DFT results

Crystal, Space group, Case, Method, Result
monoclinic PbGe₃Se₄, "Pm, #6", -, r²SCAN, formation energy from the elements -0.30 eV per atom
orthorhombic GdAlO₃, -, (1 2 1) face, r²SCAN, valence band maximum below the vacuum level 6.63 eV
Zr2FeGa8, P4/mmm, -, r²SCAN, formation energy from the elements -0.39 eV per atom
tetragonal Rh₂CdGe, "P4/mmm, #123", (1 0 3) face, r²SCAN, γ_surf 1.35 J/m²